HSE06 hybrid DFT predicts that Cd5S4Se [I-4] has a calculated band gap of 2.0 eV.
HSE06 hybrid DFT gives the half-Heusler NbCoGe (1 1 0) surface (film thickness 14.0 Å) a calculated band gap of 0.4 eV.
MS0 predicts that a (100) thin film of CeCu₂Si₂ (ca. 8 Å thick, outermost cerium exchanged for lanthanum) has a calculated band gap of 0.0 eV.
rev-vdW-DF2 gives a (112̄0) thin film of YScAu₂Ga₂ (ca. 9 Å thick, outermost gold exchanged for copper) a calculated band gap of 0.0 eV.
DFT (PBEsol) predicts that YAl₃O₆ [C2/c] has a calculated band gap of 4.4 eV.
HSE12s gives a (110) thin film of CaMgAuIn (~12 Å thick, indexed on the ordered crystal's axes, outermost In replaced by Zn) a calculated band gap of 0.0 eV.
HSE06 hybrid DFT predicts that a (112̄0) thin film of RbBS₂ (ca. 8 Å thick, outermost rubidium exchanged for potassium) has a calculated band gap of 3.9 eV.
vdW-DF-C09 gives TiW₂Mn [P4/nmm] a calculated band gap of 0.0 eV.
vdW-DF-cx predicts that the Zr₄C₃P (112̄0) surface [R3̄m] (film thickness 6.7 Å) has a calculated band gap of 0.0 eV.
HSE06 hybrid DFT gives the (010) surface of PtPdTeSe3 [Pc] (6.0 Å film) a calculated band gap of 0.0 eV.
BEEF-vdW predicts that an atomically thin sheet of Pt₂S₃Se [P2₁/m] (1L) has a calculated band gap of 1.6 eV.
r2SCAN meta-GGA predicts that the TaIr₂ (0 1 0) surface [Cmmm] (film thickness 18.0 Å) has a calculated band gap of 0.0 eV.
r2SCAN+D3(BJ) predicts that the Sr₂AgO₂Br (112̄0) surface [R3̄m] (film thickness 6.0 Å) has a calculated band gap of 2.4 eV.
HSE06+D3 gives Sn₄GeSe₁₀ [C2/m] a calculated band gap of 1.1 eV.
DFT-LDA gives a (0001) thin film of Co₃Zn₂Ge₂ (with a thickness of about 13 Å, orientation given in the ordered crystal's own axes) a calculated band gap of 0.0 eV.
HSE06 hybrid DFT predicts that the Sr₂Sc₂O₅ (0 1 0) surface [C2/m] (film thickness 6.2 Å) has a calculated band gap of 4.0 eV.